Calculated properties

Compound, Symmetry, Case, Method, Result
1T-silicon ditelluride, -, -2.4% [1-100] uniaxial strain, MN15-L, DOS within ~0.2 eV of EF 0.329 states/eV per atom; average electron speed at the Fermi level 4.901 10⁵ m/s
Y3ZrRh4, P4/mmm, +2% biaxial strain in the (001) plane, MS-B86bl, DOS within ~0.2 eV of EF 0.606 states/eV per atom
Al4Nb2Sc, "I4/mmm, #139", same cell size and shape as LuNb2Al4, OFR2, DOS within ~0.2 eV of EF 0.454 states/eV per atom
neptunium monotelluride, "Fm-3m, #225", -, PBEsol+SOC, DOS within ~0.2 eV of EF 3.524 states/eV per atom; maximum atom-resolved spin moment 3.557 μB; largest magnitude of the atomic orbital moment μL 3.465 μB
C2FeLu, "P4/nmm, #129", -, r²SCAN, DOS within ~0.2 eV of EF 0.416 states/eV per atom; spin polarization P close to the Fermi level -24.45 %; Voigt–Reuss–Hill shear modulus 99.45 GPa; aggregate Young's modulus Y (VRH) 244.3 GPa; stiffness matrix element C11 279.8 GPa; stiffness matrix element C12 153.7 GPa
S4VW, "Cmm2, #35", same cell size and shape as WMoS4, vdW-DF3-opt1, DOS within ~0.2 eV of EF 0.509 states/eV per atom
rock-salt scandium monoselenide, -, -, HSE06, DOS within ~0.2 eV of EF 0.469 states/eV per atom; average electron speed at the Fermi level 8.727 10⁵ m/s
ordered Mg3In0.5Al0.5, "P4/mmm, #123", -, TPSS, DOS within ~0.2 eV of EF 0.393 states/eV per atom
Co3Ni2, "P4/mmm, #123", -, optB88-vdW, DOS within ~0.2 eV of EF 1.164 states/eV per atom; spin polarization P close to the Fermi level -73.66 %; maximum atom-resolved spin moment 1.680 μB
AlCa2Pt2, "Immm, #71", +1.5% [001] uniaxial strain, HSE06, DOS within ~0.2 eV of EF 0.300 states/eV per atom
Cd4CuO5, I4/m, -, PBEsol, DOS within ~0.2 eV of EF 0.266 states/eV per atom; spin polarization P close to the Fermi level -93.75 %; maximum atom-resolved spin moment 0.586 μB
Co2Si3Y3, "C2/m, #12", -, r²SCAN, DOS within ~0.2 eV of EF 0.534 states/eV per atom